Simulation summary

We ran DFT (LDA) on BaSrPdAg in F-43m (remark: doubtful: it includes the strain energy of another functional's geometry) and found that its formation energy is -0.31 eV per atom.

We ran DFT-HSE06 on a (010)-oriented La2PtSn2 surface in C2/m (9.3 Å thick film) and found that its calculated band gap is 0.00 eV.

When a sheet of Sb4STe5 in Cm (3 layers) is calculated with HSEsol, the calculated smallest direct gap is 0.292 eV.

We ran DFT-PBEsol on Ca2Ni2Zn in Immm and found that its density of states within about 0.2 eV of the Fermi level is 0.520 states/eV per atom, its shear modulus (Hill average) is 31.39 GPa, its Young's modulus (Hill average) is 81.58 GPa, its Poisson's ratio (Hill average) is 0.299, its longitudinal speed of sound in a polycrystal is 4.809 km/s and its transverse speed of sound in a polycrystal is 2.574 km/s.